First-principles data

When YAu2Zn3 [P6/mmm] is calculated with PBEsol, the elastic constant C33 is 216.3 GPa, the elastic constant C44 is 43.67 GPa, the Drude plasma energy (mean over directions) is 4.663 eV, the Drude plasma energy (in the basal plane) is 3.994 eV, the Drude plasma energy (along c) is 5.774 eV and the resistivity times mean free path, ρλ (mean over directions) is 16.05 10⁻¹⁶ Ω m².
We ran HSEsol on La3Au3BiSbPH3 [R3] and found that its elastic constant C33 is 109.4 GPa, its elastic constant C44 is 51.41 GPa, its highest zone-centre vibration of the computed cell is 1330 cm⁻¹, its energy of mixing from La3Au3Bi2SbH3 and La3Au3SbP2H3 in the R3 structure is -3.192 meV/atom, its Poisson's ratio (Hill average) is 0.267 and its longitudinal speed of sound in a polycrystal is 3.848 km/s.
We ran PBEsol on Ta2Nb2CN [P3m1] and found that its elastic constant C33 is 458.5 GPa, its elastic constant C44 is 109.5 GPa, its Drude plasma energy (mean over directions) is 4.979 eV, its Drude plasma energy (in the basal plane) is 4.785 eV, its Drude plasma energy (along c) is 5.347 eV and its resistivity times mean free path, ρλ (mean over directions) is 11.54 10⁻¹⁶ Ω m².
We ran revPBE0 on InAl6P6As [R3m] and found that its elastic constant C33 is 166.8 GPa, its elastic constant C44 is 41.72 GPa, its Poisson's ratio (Hill average) is 0.261, its Vickers hardness (empirical estimate) is 7.153 GPa, its longitudinal speed of sound in a polycrystal is 7.074 km/s and its transverse speed of sound in a polycrystal is 4.021 km/s.
When BaSeWO6 [P3] is calculated with PBEsol, the elastic constant C33 is 54.03 GPa, the elastic constant C44 is 28.06 GPa, the Poisson's ratio (Hill average) is 0.319, the longitudinal speed of sound in a polycrystal is 3.674 km/s, the transverse speed of sound in a polycrystal is 1.894 km/s and the elastic Debye temperature is 252.4 K.
We ran HSE06 on Sr4PtAu [P4/mmm] and found that its elastic constant C33 is 66.40 GPa, its elastic constant C44 is 3.70 GPa, its Poisson's ratio (Hill average) is 0.348, its longitudinal speed of sound in a polycrystal is 2.737 km/s, its transverse speed of sound in a polycrystal is 1.321 km/s and its elastic Debye temperature is 133.8 K.
When InAsO4 (indium orthoarsenate) [I41/a] is calculated with LDA, the elastic constant C33 is 196.2 GPa, the elastic constant C44 is 43.44 GPa, the Poisson's ratio (Hill average) is 0.349, the longitudinal speed of sound in a polycrystal is 6.184 km/s, the transverse speed of sound in a polycrystal is 2.974 km/s and the elastic Debye temperature is 454.3 K.
We ran HSE06 on ZrNiSi [P63mc] and found that its elastic constant C33 is 257.8 GPa, its elastic constant C44 is 120.8 GPa, its Poisson's ratio (Hill average) is 0.244, its longitudinal speed of sound in a polycrystal is 6.825 km/s, its transverse speed of sound in a polycrystal is 3.973 km/s and its elastic Debye temperature is 530.9 K.
When YZr2N3 [P-3m1] is calculated with PBEsol, the elastic constant C33 is 425.0 GPa, the elastic constant C44 is 177.7 GPa, the Poisson's ratio (Hill average) is 0.224, the longitudinal speed of sound in a polycrystal is 8.021 km/s, the transverse speed of sound in a polycrystal is 4.783 km/s and the elastic Debye temperature is 679.5 K.
When SrPdAl3 [I4mm] is calculated with PBEsol, the elastic constant C33 is 119.8 GPa, the elastic constant C44 is 42.03 GPa, the Drude plasma energy (mean over directions) is 5.436 eV, the Drude plasma energy (in the basal plane) is 5.494 eV, the Drude plasma energy (along c) is 5.320 eV and the resistivity times mean free path, ρλ (mean over directions) is 12.35 10⁻¹⁶ Ω m².
When Sr2Zn2GeSn [P-6m2] is calculated with HSE06, the elastic constant C33 is 55.35 GPa, the elastic constant C44 is 31.18 GPa, the Poisson's ratio (Hill average) is 0.188, the longitudinal speed of sound in a polycrystal is 4.175 km/s, the transverse speed of sound in a polycrystal is 2.587 km/s and the elastic Debye temperature is 284.1 K.
When Sc3TiIr4 [P4/mmm] is calculated with PBEsol, the elastic constant C33 is 239.3 GPa, the elastic constant C44 is 86.84 GPa, the Poisson's ratio (Hill average) is 0.325, the longitudinal speed of sound in a polycrystal is 4.810 km/s, the transverse speed of sound in a polycrystal is 2.448 km/s and the elastic Debye temperature is 325.1 K.
When SrHfPdAs2 [I-4m2] is calculated with PBEsol, the elastic constant C33 is 81.48 GPa, the elastic constant C44 is 12.78 GPa, the Poisson's ratio (Hill average) is 0.362, the longitudinal speed of sound in a polycrystal is 3.479 km/s, the transverse speed of sound in a polycrystal is 1.619 km/s and the elastic Debye temperature is 193.6 K.
We ran PBEsol on CaCuP [P63/mmc] and found that its elastic constant C33 is 100.5 GPa, its elastic constant C44 is 46.29 GPa, its Poisson's ratio (Hill average) is 0.222, its longitudinal speed of sound in a polycrystal is 6.094 km/s, its transverse speed of sound in a polycrystal is 3.641 km/s and its elastic Debye temperature is 458.7 K.
When TaTiN2 [P321] is calculated with PBEsol, the elastic constant C33 is 622.7 GPa, the elastic constant C44 is 153.5 GPa, the Poisson's ratio (Hill average) is 0.271, the longitudinal speed of sound in a polycrystal is 7.088 km/s, the transverse speed of sound in a polycrystal is 3.972 km/s and the elastic Debye temperature is 596.5 K.
When Ti2InSi [P4/mmm] is calculated with PBEsol, the elastic constant C33 is 218.5 GPa, the elastic constant C44 is 78.24 GPa, the Drude plasma energy (mean over directions) is 3.729 eV, the Drude plasma energy (in the basal plane) is 4.052 eV, the Drude plasma energy (along c) is 2.978 eV and the resistivity times mean free path, ρλ (mean over directions) is 15.40 10⁻¹⁶ Ω m².
We ran PBEsol on ScY2AlN4 [R-3m] and found that its elastic constant C33 is 396.9 GPa, its elastic constant C44 is 119.9 GPa, its Poisson's ratio (Hill average) is 0.250, its longitudinal speed of sound in a polycrystal is 8.094 km/s, its transverse speed of sound in a polycrystal is 4.672 km/s and its elastic Debye temperature is 674.4 K.
We ran PBEsol on Cs2RbGaF6 [R-3] and found that its elastic constant C33 is 49.22 GPa, its elastic constant C44 is 21.24 GPa, its Poisson's ratio (Hill average) is 0.334, its longitudinal speed of sound in a polycrystal is 3.448 km/s, its transverse speed of sound in a polycrystal is 1.722 km/s and its elastic Debye temperature is 215.6 K.
When SrMg2InSn [I4mm] is calculated with PBEsol, the elastic constant C33 is 88.09 GPa, the elastic constant C44 is 31.42 GPa, the Poisson's ratio (Hill average) is 0.224, the longitudinal speed of sound in a polycrystal is 4.157 km/s, the transverse speed of sound in a polycrystal is 2.479 km/s and the elastic Debye temperature is 271.4 K.
We ran rVV10 on PtTa2S3Se3 [P3m1] and found that its elastic constant C33 is 44.24 GPa, its elastic constant C44 is 12.93 GPa and its Poisson's ratio (Hill average) is 0.262.
When PdPt2Al3 [P4/mmm] is calculated with PBEsol, the elastic constant C33 is 222.3 GPa, the elastic constant C44 is 88.25 GPa, the Drude plasma energy (mean over directions) is 7.298 eV, the Drude plasma energy (in the basal plane) is 7.649 eV, the Drude plasma energy (along c) is 6.541 eV and the resistivity times mean free path, ρλ (mean over directions) is 9.084 10⁻¹⁶ Ω m².
When Y3PdAg2 [P4/mmm] is calculated with HSE06, the elastic constant C33 is 92.45 GPa, the elastic constant C44 is 26.53 GPa, the Poisson's ratio (Hill average) is 0.355, the longitudinal speed of sound in a polycrystal is 3.850 km/s, the transverse speed of sound in a polycrystal is 1.824 km/s and the elastic Debye temperature is 213.8 K.
We ran PBEsol on Ta2Zr2Ru [I4/mmm] and found that its elastic constant C33 is 110.5 GPa, its elastic constant C44 is 78.41 GPa, its Drude plasma energy (mean over directions) is 4.636 eV, its Drude plasma energy (in the basal plane) is 5.275 eV, its Drude plasma energy (along c) is 2.973 eV and its resistivity times mean free path, ρλ (mean over directions) is 9.505 10⁻¹⁶ Ω m².
When Al3BN2P2 [P-4m2] is calculated with PBEsol, the elastic constant C33 is 211.4 GPa, the elastic constant C44 is 121.6 GPa, the Poisson's ratio (Hill average) is 0.248, the Vickers hardness (empirical estimate) is 13.87 GPa, the longitudinal speed of sound in a polycrystal is 9.661 km/s and the transverse speed of sound in a polycrystal is 5.594 km/s.
When MgScZr [P3m1] is calculated with HSE06, the elastic constant C33 is 142.9 GPa, the elastic constant C44 is 31.06 GPa, the Poisson's ratio (Hill average) is 0.246, the longitudinal speed of sound in a polycrystal is 5.365 km/s, the transverse speed of sound in a polycrystal is 3.115 km/s and the elastic Debye temperature is 357.0 K.
We ran LDA on SrNiBr6 [R-3m] (remark: doubtful: it relaxed to a cell whose proportions differ from the given one's by over 8%) and found that its elastic constant C33 is 76.85 GPa, its elastic constant C44 is 26.87 GPa, its Poisson's ratio (Hill average) is 0.310, its longitudinal speed of sound in a polycrystal is 3.038 km/s, its transverse speed of sound in a polycrystal is 1.594 km/s and its elastic Debye temperature is 179.5 K.
When HfTi3P2 [I4mm] is calculated with HSE06, the elastic constant C33 is 341.3 GPa, the elastic constant C44 is 81.09 GPa, the Poisson's ratio (Hill average) is 0.274, the longitudinal speed of sound in a polycrystal is 6.415 km/s, the transverse speed of sound in a polycrystal is 3.582 km/s and the elastic Debye temperature is 478.5 K.
When Ti7TaC4 [R3m] is calculated with PBEsol, the elastic constant C33 is 310.6 GPa, the elastic constant C44 is 62.93 GPa, the Poisson's ratio (Hill average) is 0.295, the longitudinal speed of sound in a polycrystal is 6.441 km/s, the transverse speed of sound in a polycrystal is 3.473 km/s and the elastic Debye temperature is 489.8 K.
When MgCu5 [P-62m] is calculated with PBEsol, the elastic constant C33 is 244.8 GPa, the elastic constant C44 is 42.02 GPa, the Drude plasma energy (mean over directions) is 7.977 eV, the Drude plasma energy (in the basal plane) is 7.468 eV, the Drude plasma energy (along c) is 8.907 eV and the resistivity times mean free path, ρλ (mean over directions) is 7.881 10⁻¹⁶ Ω m².
When HfTiSe2Te2 [P3m1] is calculated with rVV10, the elastic constant C33 is 40.37 GPa, the elastic constant C44 is 11.23 GPa and the Poisson's ratio (Hill average) is 0.252.
We ran r2SCAN on SrPtSn2Si [I4mm] and found that its elastic constant C33 is 126.7 GPa, its elastic constant C44 is 40.87 GPa, its Poisson's ratio (Hill average) is 0.300, its longitudinal speed of sound in a polycrystal is 4.032 km/s, its transverse speed of sound in a polycrystal is 2.154 km/s and its elastic Debye temperature is 250.4 K.
When Ga5P3As2 [I-4m2] is calculated with r2SCAN, the elastic constant C33 is 132.4 GPa, the elastic constant C44 is 69.00 GPa, the Poisson's ratio (Hill average) is 0.230, the Vickers hardness (empirical estimate) is 8.185 GPa, the longitudinal speed of sound in a polycrystal is 5.773 km/s and the transverse speed of sound in a polycrystal is 3.420 km/s.